KNaO (space group P3m1) by B3PW91 (remark: doubtful: the cell and its end members may not have kept one structure) → Na2O–K2O mixing energy (P-3m1 endmembers as reference) 1.829 meV atom⁻¹